Computed values

amorphous SiO2 surface with 4.1 OH groups per nm², band of the symmetric C-H stretch of CH3 bonded to O (3 modes per cell) at the reacting site before the step O-H* + O-Hf(OMe)3* → (O)2Hf(OMe)2* + MeOH (earlier: Hf(OMe)4 monomer binds at O-H and loses OMe as MeOH), 1.5 nm² cell; r²SCAN+rVV10 (remark: not checked against measurements; one small patch, and a learned potential made the glass); IR band intensity per simulation cell (electric field along the surface normal): 120 km/mol